Calculated properties

Q: What does r2SCAN give for Rh3SrB2 in P6/mmm?
A: The density ρ is 8.58 g cm⁻³, the ΔE vs. competing phases is -1 meV atom⁻¹, the cohesion energy is 5.67 eV/atom and the D(E_F) is 0.20 per eV per atom.

Task: estimate the r2SCAN result for ScOCl in Pmmn.
Answer: density ρ 2.78 g cm⁻³, ΔE vs. competing phases -42 meV atom⁻¹ and cohesion energy 5.99 eV/atom

Task: estimate the PBEsol result for PdTl2Te3 in P-3m1.
Answer: density ρ 8.93 g cm⁻³ and D(E_F) 0.47 per eV per atom

Q: What does r2SCAN give for SmCd2 in P6/mmm?
A: The density ρ is 8.26 g cm⁻³, the ΔE vs. competing phases is -38 meV atom⁻¹ and the D(E_F) is 0.77 per eV per atom.

Task: estimate the r2SCAN result for NbSiSb in P4/nmm.
Answer: density ρ 7.34 g cm⁻³, ΔE vs. competing phases -26 meV atom⁻¹, cohesion energy 4.99 eV/atom and D(E_F) 0.15 per eV per atom

Q: What does PBE give for RhYH3 in Pm-3m?
A: The density ρ is 6.59 g cm⁻³, the ΔE vs. competing phases is -70 meV atom⁻¹, the cohesion energy is 3.91 eV/atom and the D(E_F) is 0.33 per eV per atom.

Task: estimate the r2SCAN+rVV10 result for NaAlSiO4 in P1.
Answer: density ρ 2.46 g cm⁻³ and ΔE vs. competing phases 24 meV atom⁻¹
Experiment gives NaAlSiO4 (nepheline, P63) a density of 2.6 g/cm³ (specific gravity of mineral).

Task: estimate the r2SCAN+rVV10 result for Na2PtTe in Cmcm.
Answer: density ρ 6.55 g cm⁻³, ΔE vs. competing phases 154 meV atom⁻¹, cohesion energy 3.40 eV/atom and D(E_F) 0.12 per eV per atom

Q: What does r2SCAN+rVV10 give for PbRb3F7 in Cm?
A: The density ρ is 4.66 g cm⁻³, the ΔE vs. competing phases is 24 meV atom⁻¹ and the cohesion energy is 3.77 eV/atom.

Q: What does r2SCAN give for Ir2NaSi2 in I4/mmm?
A: The density ρ is 9.48 g cm⁻³, the ΔE vs. competing phases is -43 meV atom⁻¹, the cohesion energy is 5.60 eV/atom and the D(E_F) is 0.45 per eV per atom.

Q: What does r2SCAN give for Mg3BaSiN4 in I41/a?
A: The density ρ is 4.17 g cm⁻³, the ΔE vs. competing phases is -10 meV atom⁻¹ and the cohesion energy is 4.58 eV/atom.

Task: estimate the r2SCAN result for Ga4B6P10O40 in P-4.
Answer: density ρ 3.03 g cm⁻³, ΔE vs. competing phases 19 meV atom⁻¹ and cohesion energy 5.66 eV/atom

Task: estimate the r2SCAN result for SbB3O6 in C2.
Answer: density ρ 3.76 g cm⁻³, ΔE vs. competing phases -26 meV atom⁻¹ and cohesion energy 6.10 eV/atom

Q: What does r2SCAN give for MgAgAs-type SnAuSc?
A: The density ρ is 8.87 g cm⁻³ and the cohesion energy is 4.42 eV/atom.

Q: What does r2SCAN give for RbNa2AgO2 in Pnnm?
A: The density ρ is 3.98 g cm⁻³, the ΔE vs. competing phases is 11 meV atom⁻¹ and the cohesion energy is 3.01 eV/atom.

Q: What does r2SCAN give for RuB2 in R-3m?
A: The density ρ is 7.61 g cm⁻³ and the D(E_F) is 0.516 per eV per atom.
Measurements on RuB2 (Pmmn) find a density of 7.567 g/cm³ (X-ray).

Q: What does r2SCAN give for SnNa in I213?
A: The density ρ is 4.47 g cm⁻³, the ΔE vs. competing phases is 21 meV atom⁻¹ and the cohesion energy is 2.41 eV/atom.

Task: estimate the r2SCAN result for LaAlGeSe4 in Ama2.
Answer: density ρ 4.86 g cm⁻³, ΔE vs. competing phases 32 meV atom⁻¹ and cohesion energy 4.32 eV/atom

Task: estimate the r2SCAN result for Pd3KSi2 in P6/mmm.
Answer: density ρ 6.33 g cm⁻³, cohesion energy 4.26 eV/atom and D(E_F) 0.161 per eV per atom

Q: What does r2SCAN give for PdLi6Rb2 in Fm-3m?
A: The density ρ is 1.83 g cm⁻³, the ΔE vs. competing phases is 218 meV atom⁻¹, the cohesion energy is 1.58 eV/atom and the D(E_F) is 0.61 per eV per atom.

Q: What does r2SCAN give for double perovskite TaInBa2O6?
A: The density ρ is 7.73 g cm⁻³, the ΔE vs. competing phases is -71 meV atom⁻¹ and the cohesion energy is 6.13 eV/atom.

Q: What does PBEsol give for SrCaZr2O6 in P42mc?
A: The density ρ is 5.10 g cm⁻³.

Task: estimate the r2SCAN result for Cu7Ba4Si3P13 in R3c.
Answer: density ρ 4.84 g cm⁻³ and cohesion energy 4.03 eV/atom

Q: What does r2SCAN give for MnBiO3 in R3c?
A: The density ρ is 8.44 g cm⁻³, the cohesion energy is 4.48 eV/atom and the D(E_F) is 0.13 per eV per atom.
Experimentally, MnBiO3 (perovskite) has a density of 8.43 g/cm³ (from unit-cell volume).

Task: estimate the r2SCAN result for BiRb2H in Pnma.
Answer: density ρ 4.11 g cm⁻³ and ΔE vs. competing phases 4 meV atom⁻¹

Task: estimate the r2SCAN result for RuTh2C2 in I4/mmm.
Answer: density ρ 10.70 g cm⁻³ and cohesion energy 7.03 eV/atom

Task: estimate the r2SCAN result for HfLiF5 in C2/c.
Answer: density ρ 5.24 g cm⁻³ and cohesion energy 5.58 eV/atom

Q: What does r2SCAN+D4 give for Y2ONCl in P3m1?
A: The density ρ is 4.62 g cm⁻³ and the ΔE vs. competing phases is 51 meV atom⁻¹.

Q: What does r2SCAN+rVV10 give for Zr3Cs2O7 in P-421m?
A: The density ρ is 4.02 g cm⁻³, the ΔE vs. competing phases is 239 meV atom⁻¹ and the cohesion energy is 6.31 eV/atom.

Task: estimate the r2SCAN+rVV10 result for HgY4Te3 in Cmmm.
Answer: density ρ 6.74 g cm⁻³, ΔE vs. competing phases -10 meV atom⁻¹, cohesion energy 4.55 eV/atom and D(E_F) 0.30 per eV per atom

Q: What does r2SCAN give for ordered Sr0.5Ca3.5Pd in P4mm?
A: The density ρ is 2.57 g cm⁻³, the ΔE vs. competing phases is 33 meV atom⁻¹, the cohesion energy is 2.76 eV/atom and the D(E_F) is 0.69 per eV per atom.

Task: estimate the r2SCAN+rVV10 result for YHfO2N in R3m.
Answer: density ρ 7.55 g cm⁻³, ΔE vs. competing phases 27 meV atom⁻¹ and cohesion energy 7.51 eV/atom